Simulation summary

| compound | space group | system | method | electron work function [eV] |
|---|---|---|---|---|
| CrCo₂(010) slab | No. 63 | film thickness 6.4 Å | GGA-PBEsol | 5.19 |